Calculated properties

Crystal; Space group; System; Theory; Phonon frequency at 50% of cumulative κ_lat (grain size 100 nm) [cm⁻¹]; Phonon frequency at 90% of cumulative κ_lat (grain size 100 nm) [cm⁻¹]
BaFS₂Sc; P4/mmm; at 600 K; DFT (r2SCAN); 170; 294
wurtz-stannite Cu₂MnS₄Si; -; at 600 K; DFT (r2SCAN); 45; 78
CuMnSTe; R3m; at 300 K; DFT (r2SCAN); 45; 101
Mg₆SSe₅; C2/m; at 300 K; DFT (r2SCAN); 81; 165
CaFPZn; P4/nmm; at 600 K; DFT (r2SCAN); 80; 234
MgAl₁₀O₁₆ (magnesium aluminum oxide); R3m; at 300 K; DFT (r2SCAN); 150; 284
zinc silicate; I-42d; at 300 K; DFT (r2SCAN); 78; 191
Ruddlesden-Popper dicalcium manganate; I4₁/acd; at 300 K; r²SCAN+U; 139; 484